First-principles data

At the r²SCAN molecular dynamics level, the recoil ejection of HfF4 from the surface of fluorinated monoclinic HfO2(-111), with 18.3 F per nm², then modified (O replaced by 2 F: 2.3 per nm²) (kick along the outward normal to the group HfF4 as a whole with ligands that it shared with its neighbours, which has 3 Hf-F and 2 F-Hf bonds to the surface and whose Hf lies 1.52 Å below the highest atom, 1.31 nm² cell at 0 K, one trajectory after a recoil of 10.42 eV) (remark: may be off, as the trajectory didn't conserve energy well) shows an out-of-plane translational kinetic energy of the HfF₄ group at time 286.74 fs of 0.30 eV, an out-of-plane translational kinetic energy of the HfF₄ group at time 398.74 fs of 0.27 eV and an out-of-plane translational kinetic energy of the HfF₄ group at time 436.27 fs of 0.35 eV.
According to PBEsol on HSE06 geometries, C on O's site next to interstitial Cu in alpha-quartz SiO2 (P3221) (charge +2, spin 1/2, about C1 symmetry, nucleus: Cu with 2 O at 1.86 to 1.89 Å and 1 C at 2.11 Å, part of the defect, 2.11 Å from the atom with the most spin) (remark: not checked against measurements; may be spin-contaminated) has a ⁶³Cu quadrupole coupling constant CQ of 62.1 MHz.